Relaxed structures from a DFT study of Sn on P's site in GaP (F-43m)

They can include metastable forms and reference structures, such as a clean host or a free molecule. Learned potentials proposed many of the starting structures, and made any amorphous part.

A periodic cell (Ga128P127Sn, net moment 1 μB), relaxed in HSE06:
256
Lattice="-10.9302 10.9302 10.9302 10.9302 -10.9302 10.9302 10.9302 10.9302 -10.9302" pbc="T T T"
P 12.29 9.557 -9.558
P 9.555 12.288 -9.555
P 12.299 6.83 -6.83
P 9.562 9.562 -6.83
P 6.827 12.298 -6.829
Ga 10.933 5.465 -5.466
Ga 8.199 8.196 -5.464
Ga 13.663 8.19 -5.457
Ga 5.465 10.934 -5.464
Ga 10.927 10.927 -5.459
Ga 5.462 16.396 -5.464
Ga 8.18 13.663 -5.448
P 12.295 4.099 -4.098
P 9.567 6.832 -4.099
P 15.03 6.826 -4.094
P 6.834 9.569 -4.101
P 4.097 12.297 -4.098
P 6.821 15.032 -4.089
Ga 16.395 2.736 -2.728
Ga 8.2 5.464 -2.732
Ga 13.661 5.463 -2.73
Ga 5.481 8.211 -2.717
Ga 10.933 8.199 -2.733
Ga 2.733 10.933 -2.732
Ga 8.201 10.935 -2.731
Ga 5.461 13.663 -2.728
Ga 2.734 16.397 -2.73
P 12.294 1.366 -1.365
P 17.76 1.366 -1.365
P 9.566 4.1 -1.367
P 15.027 4.098 -1.365
P 12.295 6.83 -1.366
P 6.892 6.891 -1.359
P 4.102 9.571 -1.363
P 9.592 9.592 -1.369
P 1.367 12.297 -1.368
P 6.831 12.298 -1.365
P 4.099 15.031 -1.365
P 1.367 17.762 -1.366
Sn 4.135 4.062 -1.329
P 1.341 6.857 -1.342
Ga 5.454 0.012 -0.01
Ga 10.926 0.002 0
Ga 16.393 -0.001 -0.001
Ga 8.185 2.743 -0.01
Ga 13.66 2.733 -0.001
Ga 19.124 2.726 0.007
Ga -0.013 5.449 0.016
Ga 10.929 5.467 0.002
Ga 16.395 5.46 -0.004
Ga 2.748 8.211 0.015
Ga 8.24 8.24 0.005
Ga 0.001 10.934 0
Ga 5.472 10.934 0.007
Ga 2.737 13.663 -0.004
Ga 0.001 16.396 -0.003
Ga 2.58 2.648 0.085
Ga 5.548 5.619 0.084
P 6.826 -1.358 1.361
P 12.295 -1.365 1.365
P 4.079 1.344 1.389
P 9.555 1.372 1.361
P 15.029 1.37 1.363
P 1.307 4.091 1.428
P 6.852 4.119 1.387
P 12.294 4.098 1.366
P 17.76 4.098 1.367
P 9.571 6.838 1.372
P 15.026 6.821 1.356
P 4.106 6.891 1.428
P 1.364 9.569 1.369
P 6.839 9.573 1.375
P -1.364 12.298 1.362
P 4.099 12.298 1.367
P 1.376 15.032 1.356
P 6.828 15.029 1.363
Ga 5.465 -2.729 2.73
Ga 10.927 -2.73 2.73
Ga 8.193 0.004 2.728
Ga 13.66 0.007 2.725
Ga 19.12 -0.005 2.737
Ga 5.455 2.742 2.721
Ga 10.926 2.732 2.73
Ga 16.393 2.733 2.733
Ga -2.737 5.463 2.736
Ga 2.733 5.464 2.735
Ga 13.661 5.463 2.731
Ga 0.001 8.196 2.734
Ga 10.936 8.2 2.736
Ga 2.734 10.935 2.736
Ga 8.202 10.938 2.737
Ga 0.017 13.663 2.716
Ga 5.464 13.664 2.734
Ga -2.729 16.394 2.728
Ga 2.735 16.397 2.732
Ga -0.003 19.122 2.736
Ga 2.729 -0.021 2.754
Ga -0.043 2.728 2.776
Ga 8.217 5.468 2.753
Ga 5.469 8.24 2.776
P 6.83 -4.098 4.097
P 12.297 -4.099 4.098
P 4.1 -1.38 4.113
P 9.561 -1.364 4.097
P 15.034 -1.354 4.086
P 1.359 1.361 4.106
P 6.826 1.372 4.091
P 12.295 1.367 4.097
P -1.394 4.102 4.127
P 4.097 4.1 4.101
P 9.577 4.097 4.112
P 15.027 4.099 4.099
P 1.365 6.832 4.102
P 6.836 6.838 4.106
P 12.298 6.829 4.1
P -1.365 9.562 4.097
P 4.095 9.592 4.127
P 9.565 9.565 4.101
P -4.091 12.288 4.09
P 1.368 12.299 4.098
P 6.83 12.3 4.102
P -1.339 15.032 4.071
P 4.099 15.03 4.099
Ga 13.662 -2.709 5.442
Ga -2.69 13.658 5.422
Ga 5.464 -5.464 5.465
Ga 8.195 -2.73 5.463
Ga 5.465 0.002 5.462
Ga 10.928 0.002 5.463
Ga 2.73 2.73 5.464
Ga 8.195 2.732 5.462
Ga 13.662 2.733 5.465
Ga -0.002 5.465 5.468
Ga 5.467 5.467 5.464
Ga 10.937 5.465 5.473
Ga -2.73 8.192 5.463
Ga 2.732 8.199 5.468
Ga 8.201 8.2 5.471
Ga 13.662 8.194 5.464
Ga 0.005 10.927 5.463
Ga 5.465 10.947 5.482
Ga 2.732 13.665 5.466
Ga 8.194 13.663 5.467
Ga -5.45 16.38 5.451
P 6.83 -6.83 6.832
P 9.563 -4.1 6.832
P 15.054 -4.071 6.803
P 1.368 -1.368 6.833
P 6.831 -1.365 6.83
P 12.297 -1.366 6.832
P -1.368 1.369 6.833
P 4.099 1.366 6.829
P 9.562 1.367 6.83
P 1.367 4.099 6.831
P 6.831 4.098 6.829
P 12.301 4.098 6.836
P -6.832 6.832 6.832
P -1.365 6.83 6.834
P 4.098 6.831 6.831
P 9.565 6.829 6.833
P -4.094 9.557 6.825
P 1.367 9.563 6.834
P 6.829 9.565 6.833
P 12.296 9.561 6.831
P -1.36 12.291 6.825
P 4.096 12.307 6.842
P 9.559 12.294 6.83
P -4.038 15.022 6.771
Ga 13.515 -5.316 8.047
Ga -5.383 13.58 8.042
Ga 10.917 -8.213 8.214
Ga 8.195 -5.466 8.198
Ga 5.464 -2.732 8.197
Ga 10.908 -2.711 8.197
Ga 2.735 0.001 8.196
Ga 8.191 0.007 8.195
Ga 0.001 2.735 8.197
Ga 5.464 2.733 8.195
Ga 10.93 2.733 8.197
Ga -2.734 5.467 8.2
Ga 2.734 5.463 8.196
Ga 8.196 5.463 8.196
Ga -5.464 8.199 8.195
Ga 0.007 8.191 8.198
Ga 5.462 8.197 8.197
Ga 10.929 8.194 8.197
Ga -8.198 10.927 8.199
Ga -2.714 10.911 8.194
Ga 2.731 10.931 8.2
Ga 8.193 10.927 8.199
Ga -0.002 13.661 8.195
P -4.08 12.277 9.544
P 9.557 -6.835 9.567
P 6.83 -4.1 9.563
P 4.099 -1.367 9.563
P 9.552 -1.355 9.569
P 1.376 1.376 9.561
P 6.828 1.369 9.564
P -1.366 4.1 9.564
P 4.099 4.098 9.562
P 9.564 4.099 9.563
P -4.099 6.833 9.565
P 1.371 6.827 9.565
P 6.821 6.821 9.561
P 9.536 9.536 9.561
P -6.833 9.562 9.563
P -1.354 9.551 9.566
P 4.097 9.564 9.564
Ga 2.732 -2.734 10.928
Ga 8.194 -2.735 10.93
Ga 0.017 0.017 10.93
Ga 5.464 -0.001 10.928
Ga -2.732 2.734 10.93
Ga 2.737 2.736 10.93
Ga 8.198 2.733 10.928
Ga -5.466 5.468 10.929
Ga -0.001 5.466 10.93
Ga 5.461 5.46 10.93
Ga -8.2 8.199 10.932
Ga -2.735 8.201 10.931
Ga 2.731 8.198 10.93
Ga 8.181 8.181 10.93
Ga 10.887 10.887 10.935
P 9.559 -4.097 12.299
P 1.368 -1.365 12.294
P 6.83 -1.369 12.292
P -1.364 1.37 12.295
P 4.099 1.366 12.295
P 1.366 4.1 12.295
P 6.832 4.098 12.295
P -6.831 6.833 12.296
P -1.368 6.833 12.296
P 4.097 6.831 12.295
P 9.562 6.829 12.294
P 6.827 9.561 12.295
Ga 5.465 -2.75 13.646
Ga 2.734 -0.004 13.658
Ga 8.202 -0.005 13.655
Ga 0.001 2.732 13.659
Ga 5.472 2.725 13.659
Ga -2.74 5.468 13.656
Ga 2.733 5.464 13.66
Ga 5.465 8.196 13.659
P 6.829 -4.101 15.028
P 4.095 -1.395 15.001
P 1.364 1.363 15.024
P -1.379 4.094 15.017
P 4.101 4.096 15.022
P 6.834 6.833 15.023
Ga 0.001 -0.002 16.397
Ga 5.469 -0.044 16.352
Ga 2.748 2.717 16.381
Ga -0.023 5.466 16.372
P 4.105 1.304 17.701
P 1.339 4.074 17.735
P 1.307 1.305 20.502

A periodic cell (Ga128P127Sn, charge -1), relaxed in HSE06:
256
Lattice="-10.9302 10.9302 10.9302 10.9302 -10.9302 10.9302 10.9302 10.9302 -10.9302" pbc="T T T"
Ga 8.208 10.928 -8.2
Ga 10.847 8.115 -8.114
P 6.827 6.826 -6.826
P 12.283 6.787 -6.788
P 9.519 9.551 -6.787
P 6.832 12.295 -6.833
Ga 5.465 10.932 -5.465
Ga 10.934 5.435 -5.435
Ga 8.167 8.202 -5.435
P 6.829 4.097 -4.097
P 12.298 4.075 -4.075
P 4.096 6.833 -4.097
P 9.558 6.826 -4.095
P 6.807 9.566 -4.075
Ga 5.463 2.731 -2.731
Ga 10.931 2.719 -2.719
Ga 16.392 2.734 -2.734
Ga 2.733 5.465 -2.733
Ga 8.196 5.464 -2.729
Ga 13.664 5.465 -2.733
Ga 5.451 8.199 -2.719
Ga 10.929 8.197 -2.739
Ga 2.73 10.932 -2.732
Ga 8.197 10.931 -2.733
Ga 5.466 13.66 -2.734
P 6.831 1.365 -1.365
P 12.298 1.357 -1.357
P 17.757 1.372 -1.372
P 4.097 4.098 -1.365
P 9.565 4.097 -1.364
P 15.027 4.101 -1.365
P 1.365 6.829 -1.365
P 6.829 6.833 -1.364
P 12.296 6.832 -1.369
P 4.089 9.566 -1.357
P 9.565 9.564 -1.369
P 1.366 12.299 -1.365
P 6.833 12.294 -1.365
P 4.104 15.025 -1.372
Ga 5.455 -0.002 0.002
Ga 10.927 -0.004 0.004
Ga 16.401 0.001 -0.001
Ga 2.73 2.722 0.002
Ga 8.197 2.733 -0.001
Ga 13.664 2.732 0.002
Ga 5.465 5.465 -0.001
Ga 10.932 5.466 -0.002
Ga 2.728 8.195 0.004
Ga 8.198 8.2 -0.002
Ga 0.004 10.933 0.004
Ga 5.464 10.932 0.002
Ga 2.733 13.669 -0.001
Ga 0.002 16.406 0.002
Sn 1.366 -1.366 1.366
P 6.829 -1.366 1.366
P 12.296 -1.366 1.366
P 17.763 -1.366 1.366
P 4.143 1.41 1.379
P 9.561 1.365 1.367
P 15.031 1.365 1.366
P 1.366 4.097 1.366
P 6.855 4.123 1.364
P 12.296 4.099 1.366
P -1.366 6.829 1.366
P 4.098 6.829 1.367
P 9.573 6.841 1.364
P 1.366 9.564 1.366
P 6.831 9.564 1.366
P -1.366 12.299 1.367
P 4.097 12.299 1.366
P 1.366 15.031 1.366
Ga 5.454 -2.73 2.73
Ga 10.927 -2.729 2.729
Ga 16.401 -2.734 2.734
Ga 8.191 0.001 2.734
Ga 13.665 -0.004 2.729
Ga 0.002 2.722 2.73
Ga 10.928 2.732 2.731
Ga 16.396 2.733 2.734
Ga 5.495 2.763 2.728
Ga -2.733 5.465 2.734
Ga 2.733 5.459 2.734
Ga 8.211 5.479 2.731
Ga 13.661 5.466 2.734
Ga 0.003 8.195 2.729
Ga 5.464 8.196 2.731
Ga 10.934 8.202 2.735
Ga -2.732 10.932 2.731
Ga 2.728 10.933 2.729
Ga 8.198 10.928 2.734
Ga -0.002 13.669 2.734
Ga 5.465 13.663 2.734
Ga 2.73 16.406 2.73
Ga 2.816 0.084 2.816
P 6.831 -4.097 4.097
P 12.298 -4.09 4.09
P 4.142 -1.353 4.143
P 9.561 -1.366 4.098
P 15.031 -1.367 4.098
P 1.379 1.411 4.143
P 6.836 1.372 4.104
P 12.294 1.357 4.089
P -1.365 4.098 4.097
P 4.104 4.103 4.104
P 9.566 4.101 4.097
P 15.027 4.097 4.097
P -4.097 6.833 4.097
P 1.366 6.829 4.098
P 6.833 6.834 4.097
P 12.296 6.832 4.101
P -1.357 9.566 4.09
P 4.089 9.562 4.09
P 9.564 9.564 4.101
P 1.365 12.299 4.098
P 6.829 12.295 4.097
P -1.372 15.024 4.104
P 4.097 15.03 4.097
Ga 5.463 -5.463 5.463
Ga 10.931 -5.452 5.451
Ga 16.392 -5.466 5.466
Ga 2.73 -2.73 5.455
Ga 8.197 -2.734 5.465
Ga 13.664 -2.731 5.464
Ga 0.002 -0.002 5.455
Ga 5.495 -0.004 5.495
Ga 10.928 -0.002 5.464
Ga -2.731 2.731 5.463
Ga 8.201 2.734 5.466
Ga 13.661 2.719 5.451
Ga 2.728 2.763 5.495
Ga -0.001 5.465 5.465
Ga 5.466 5.468 5.466
Ga 10.929 5.465 5.466
Ga -2.719 8.199 5.451
Ga 2.73 8.196 5.464
Ga 8.197 8.197 5.466
Ga -5.466 10.931 5.466
Ga 0.002 10.932 5.464
Ga 5.451 10.929 5.451
Ga -2.734 13.659 5.466
Ga 2.733 13.663 5.465
P 6.829 -6.83 6.83
P 12.298 -6.808 6.808
P 4.097 -4.097 6.831
P 9.565 -4.097 6.829
P 1.366 -1.366 6.829
P 12.296 -1.366 6.831
P -1.365 1.365 6.831
P 4.104 1.372 6.836
P 9.566 1.365 6.833
P 15.027 1.364 6.829
P -4.098 4.097 6.83
P 6.833 4.101 6.833
P 12.294 4.075 6.807
P -6.826 6.826 6.827
P -1.365 6.833 6.829
P 4.097 6.834 6.834
P 9.565 6.833 6.832
P -4.075 9.566 6.807
P 1.366 9.564 6.831
P 6.807 9.562 6.808
P -6.833 12.295 6.832
P -1.365 12.294 6.833
P 4.096 12.295 6.829
P 6.855 -1.369 6.855
P 1.364 4.123 6.855
Ga 10.934 -8.168 8.168
Ga 8.196 -5.462 8.196
Ga 5.465 -2.734 8.197
Ga 10.932 -2.734 8.199
Ga 2.734 0.001 8.191
Ga 8.211 -0.001 8.211
Ga -0.001 2.733 8.197
Ga 5.466 2.734 8.201
Ga 10.929 2.733 8.197
Ga 13.658 5.435 8.167
Ga -2.73 5.464 8.196
Ga 2.731 5.479 8.211
Ga 8.199 5.467 8.199
Ga -5.435 8.202 8.167
Ga -0.002 8.2 8.199
Ga 5.465 8.197 8.197
Ga 10.932 8.2 8.208
Ga -8.2 10.928 8.208
Ga -2.734 10.931 8.197
Ga 2.734 10.928 8.199
Ga 8.167 10.926 8.168
P 12.283 -9.52 9.52
P 12.309 6.787 9.52
P -6.788 9.551 9.52
P 9.519 9.577 9.52
P 9.558 -6.827 9.558
P 6.829 -4.097 9.565
P 4.097 -1.366 9.562
P 9.573 -1.368 9.573
P 1.366 1.365 9.561
P 6.833 1.365 9.566
P -1.365 4.097 9.565
P 4.097 4.101 9.566
P 9.565 4.099 9.565
P -4.095 6.826 9.558
P 1.364 6.841 9.573
P 6.832 6.833 9.565
P -1.369 9.564 9.565
P 4.101 9.564 9.565
Ga 10.846 -10.847 10.847
Ga -8.115 8.114 10.847
Ga 8.167 -8.168 10.934
Ga 5.451 -5.451 10.931
Ga 10.929 -5.471 10.929
Ga 2.728 -2.729 10.927
Ga 8.198 -2.734 10.932
Ga 0.004 -0.004 10.927
Ga 5.464 -0.002 10.928
Ga -2.719 2.719 10.931
Ga 2.73 2.732 10.928
Ga 8.197 2.733 10.929
Ga -5.435 5.435 10.934
Ga -0.002 5.466 10.932
Ga 5.465 5.465 10.929
Ga -2.739 8.196 10.929
Ga 2.735 8.202 10.934
Ga 8.208 8.2 10.932
P 9.52 -9.52 12.283
P 6.807 -6.808 12.299
P 4.089 -4.09 12.298
P 1.366 -1.366 12.296
P 6.831 -1.366 12.296
P -1.357 1.357 12.298
P 4.089 1.357 12.294
P -4.075 4.075 12.299
P 1.366 4.099 12.296
P 6.807 4.075 12.294
P -6.787 6.787 12.284
P -1.369 6.832 12.296
P 4.101 6.832 12.297
P 9.52 6.787 12.309
Ga 5.464 -2.731 13.664
Ga 2.728 -0.004 13.665
Ga 0.001 2.732 13.664
Ga 5.451 2.719 13.662
Ga 8.167 5.435 13.658
Ga -2.733 5.465 13.664
Ga 2.734 5.466 13.661
P 4.097 -1.367 15.031
P 1.365 1.365 15.031
P 6.829 1.364 15.028
P -1.365 4.101 15.027
P 4.096 4.097 15.028
Ga 5.466 -5.466 16.392
Ga 2.733 -2.734 16.401
Ga -0.002 0.001 16.401
Ga -2.734 2.734 16.392
Ga 2.733 2.733 16.396
P 1.366 -1.366 17.764
P -1.372 1.372 17.757

A periodic cell (Ga128P127Sn, charge +1, net moment 2 μB), relaxed in DD-r2SCAN (10.7% exact exchange):
256
Lattice="-10.8878 10.8878 10.8878 10.8878 -10.8878 10.8878 10.8878 10.8878 -10.8878" pbc="T T T"
Sn 12.219 9.498 -9.498
Ga 8.156 10.867 -8.156
Ga 10.762 8.041 -8.04
P 6.804 12.247 -6.804
P 12.229 6.748 -6.748
P 9.47 9.508 -6.748
Ga 10.874 5.399 -5.399
Ga 16.327 5.445 -5.445
Ga 8.121 8.152 -5.399
Ga 13.589 8.157 -5.434
Ga 5.44 10.886 -5.441
Ga 10.878 10.867 -5.434
Ga 8.166 13.606 -5.445
P 6.803 4.081 -4.081
P 12.251 4.057 -4.057
P 4.079 6.809 -4.081
P 9.516 6.795 -4.069
P 14.968 6.805 -4.083
P 6.779 9.53 -4.057
P 12.245 9.524 -4.074
P 4.08 12.249 -4.082
P 9.526 12.247 -4.083
Ga 5.445 2.724 -2.723
Ga 10.887 2.706 -2.705
Ga 16.326 2.726 -2.725
Ga 8.159 5.438 -2.711
Ga 13.607 5.441 -2.719
Ga 5.427 8.166 -2.705
Ga 10.88 8.158 -2.716
Ga 2.72 10.887 -2.721
Ga 8.163 10.886 -2.719
Ga 5.447 13.605 -2.725
P 6.817 1.367 -1.367
P 12.251 1.352 -1.351
P 17.688 1.361 -1.361
P 4.089 4.095 -1.367
P 9.53 4.081 -1.357
P 14.97 4.083 -1.359
P 1.359 6.808 -1.361
P 6.803 6.809 -1.357
P 12.249 6.804 -1.36
P 4.073 9.53 -1.351
P 9.525 9.528 -1.36
P 1.36 12.248 -1.36
P 6.804 12.249 -1.359
P 4.082 14.967 -1.361
Ga 5.476 0.004 -0.004
Ga 10.889 -0.005 0.005
Ga 16.326 -0.001 0.001
Ga 8.175 2.724 0.002
Ga 13.609 2.721 0.002
Ga 2.725 2.754 -0.004
Ga 10.89 5.444 0.002
Ga 5.446 5.453 0.002
Ga 2.717 8.168 0.005
Ga 8.165 8.168 0.002
Ga -0.001 10.889 0.002
Ga 5.442 10.887 0.002
Ga 2.72 13.605 0.001
Ga -0.01 16.322 0.021
P 4.143 1.422 1.339
P 6.816 -1.36 1.36
P 12.25 -1.362 1.362
P 17.684 -1.364 1.365
P 9.53 1.361 1.363
P 14.97 1.361 1.362
P 20.393 1.38 1.373
P 1.361 4.095 1.36
P 6.829 4.108 1.355
P 12.249 4.083 1.361
P -1.362 6.807 1.361
P 4.082 6.808 1.363
P 9.534 6.812 1.359
P 1.359 9.528 1.362
P 6.804 9.528 1.361
P 12.247 9.526 1.36
P -1.363 12.248 1.361
P 4.082 12.248 1.362
P 1.357 14.962 1.365
P 4.101 17.672 1.373
Ga 5.462 -2.717 2.717
Ga 10.888 -2.719 2.719
Ga 16.325 -2.729 2.73
Ga 8.175 0.004 2.726
Ga 13.61 -0.002 2.722
Ga 0.004 2.741 2.717
Ga 10.89 2.723 2.723
Ga 16.329 2.719 2.723
Ga 5.49 2.769 2.732
Ga -2.721 5.447 2.721
Ga 13.61 5.443 2.72
Ga 2.725 5.453 2.726
Ga 8.181 5.46 2.725
Ga 0.002 8.167 2.719
Ga 5.444 8.169 2.723
Ga 10.89 8.169 2.721
Ga 2.72 10.889 2.722
Ga 8.164 10.888 2.72
Ga -0.008 13.604 2.73
Ga 5.44 13.608 2.723
Ga 2.701 16.322 2.731
Ga 2.895 0.173 2.832
P 6.806 -4.084 4.084
P 12.251 -4.075 4.076
P 17.679 -4.093 4.093
P 4.101 -1.373 4.104
P 9.529 -1.361 4.084
P 14.969 -1.36 4.084
P 1.349 1.38 4.104
P 6.81 1.365 4.085
P 12.248 1.359 4.081
P -1.363 4.084 4.084
P 4.086 4.089 4.085
P 9.529 4.085 4.083
P 14.97 4.081 4.081
P -4.082 6.805 4.081
P 1.361 6.807 4.084
P 6.806 6.807 4.083
P 12.249 6.804 4.081
P -1.354 9.529 4.076
P 4.08 9.526 4.081
P 9.525 9.527 4.081
P 1.361 12.248 4.084
P 6.803 12.249 4.081
P -1.371 14.957 4.093
P 4.081 14.971 4.083
Ga 10.885 -5.428 5.429
Ga 8.168 -2.72 5.443
Ga 13.608 -2.72 5.444
Ga 10.889 0 5.445
Ga 8.173 2.727 5.45
Ga 13.612 2.716 5.438
Ga 0.001 5.447 5.443
Ga 10.889 5.445 5.441
Ga 5.448 5.451 5.45
Ga -2.707 8.163 5.429
Ga 2.722 8.168 5.445
Ga 8.166 8.167 5.441
Ga 0.002 10.887 5.444
Ga 5.437 10.891 5.438
Ga 2.719 13.607 5.447
Ga 16.32 -5.45 5.45
Ga 5.467 0.01 5.468
Ga 2.732 2.746 5.468
Ga -2.729 13.599 5.45
P 6.803 -6.803 6.804
P 12.254 -6.78 6.78
P 9.527 -4.081 6.804
P 6.813 -1.366 6.814
P 12.248 -1.36 6.806
P 4.082 1.361 6.809
P 9.528 1.361 6.807
P -4.082 4.081 6.804
P 1.355 4.092 6.814
P 6.806 4.084 6.807
P 12.243 4.074 6.796
P -1.359 6.805 6.804
P 4.082 6.807 6.807
P 9.525 6.804 6.804
P -4.059 9.533 6.78
P 1.361 9.527 6.806
P 6.795 9.522 6.796
P -1.358 12.245 6.807
P 4.082 12.247 6.805
Ga 10.878 -8.119 8.119
Ga 13.62 5.42 8.142
Ga -5.398 8.156 8.119
Ga 10.892 8.171 8.148
Ga 8.142 10.898 8.142
Ga 8.16 -5.437 8.161
Ga 13.607 -5.434 8.164
Ga 5.44 -2.722 8.168
Ga 10.887 -2.719 8.165
Ga 2.72 -0.001 8.171
Ga 8.171 0.003 8.172
Ga -0.001 2.719 8.168
Ga 5.447 2.726 8.171
Ga 10.887 2.72 8.17
Ga -2.715 5.438 8.161
Ga 2.724 5.45 8.172
Ga 8.166 5.445 8.17
Ga 0.002 8.166 8.165
Ga 5.442 8.166 8.17
Ga -2.713 10.886 8.164
Ga 2.721 10.886 8.167
P 12.27 -9.466 9.466
P 9.524 -6.799 9.523
P 6.803 -4.081 9.527
P 4.082 -1.362 9.528
P 9.528 -1.361 9.529
P 1.36 1.361 9.528
P 6.804 1.359 9.527
P -1.36 4.081 9.527
P 4.08 4.083 9.527
P 9.526 4.083 9.529
P -4.077 6.803 9.523
P 1.36 6.807 9.529
P 6.804 6.805 9.529
P 12.237 6.784 9.508
P -6.744 9.549 9.466
P -1.358 9.525 9.527
P 4.082 9.526 9.528
P 9.505 9.515 9.508
Ga 10.778 -10.715 10.715
Ga -7.993 8.056 10.715
Ga 8.142 -8.142 10.878
Ga 5.437 -5.438 10.885
Ga 10.884 -5.435 10.884
Ga 2.72 -2.722 10.887
Ga 8.164 -2.72 10.888
Ga -0.001 -0.002 10.887
Ga 5.442 -0.002 10.889
Ga -2.717 2.716 10.885
Ga 2.72 2.721 10.889
Ga 8.163 2.719 10.89
Ga -5.421 5.42 10.878
Ga 0.002 5.443 10.888
Ga 5.44 5.441 10.89
Ga -2.713 8.162 10.884
Ga 2.722 8.166 10.89
Ga 8.156 8.157 10.909
P 4.08 -4.081 12.25
P 6.804 -1.361 12.248
P -1.36 1.359 12.25
P 4.073 1.352 12.246
P 1.36 4.083 12.248
P 6.779 4.057 12.246
P -1.359 6.804 12.249
P 4.081 6.804 12.248
P 6.795 -6.796 12.254
P -4.075 4.074 12.254
P 9.47 6.748 12.268
Ga 5.444 -2.722 13.607
Ga 2.717 -0.005 13.608
Ga 8.165 -0.001 13.608
Ga -0.001 2.723 13.607
Ga 5.427 2.706 13.61
Ga -2.719 5.445 13.608
Ga 2.72 5.444 13.608
Ga 8.121 5.399 13.624
P 4.082 -1.362 14.968
P 1.359 1.361 14.968
P 6.803 1.358 14.967
P -1.361 4.085 14.969
P 4.079 4.081 14.967
Ga 5.448 -5.45 16.325
Ga 2.725 -2.726 16.323
Ga -0.004 0.004 16.323
Ga 5.446 -0.002 16.322
Ga -2.728 2.727 16.325
Ga 2.72 2.725 16.322
P 4.086 -4.085 17.687
P 1.361 -1.36 17.681
P -1.363 1.365 17.687
P 4.089 1.368 17.681
Ga 2.725 0.004 19.022
